DFT results

The initial uptake of MoO2Cl2 after the inhibitor (dimethylamino)trimethylsilane (100 Pa; a full layer wherever it stays) on natively oxidised tungsten (modelled by amorphous WO3 with 4.1 OH per square nanometre) against amorphous HfO2 with 6.7 OH per square nanometre (under 10 Pa of precursor) was studied in transition-state theory on r2SCAN+rVV10 (no better than guessing on published processes) (remark: this method missed its lab check on sticking probabilities; first steps on ideal surfaces, not a film's selectivity; one patch of a glass that a learned potential made; this approach missed its lab check on selectivity; uptake on oxidised W is rough), where its log₁₀ of the uptake selectivity ratio, oxidized W over HfO2, at 250 °C equals -13.6.